formula & space group & system & method & D(E) averaged from about 0.4 eV below to about 0.4 eV above EF [states/eV per atom] \\
\hline
tetragonal BaNbAs & P4/nmm, #129 & V_As×, 48-atom host supercell & HISS & 0.410 \\
trigonal YIrBi & P31m, #157 & Y_i×, 27-atom host supercell & r²SCAN & 0.406 \\
triclinic In3GaNAs3 & P1, #1 & - & r2SCAN-L & 0.098 \\
TiIrGa5 & P4/mmm & - & HSE & 0.336 \\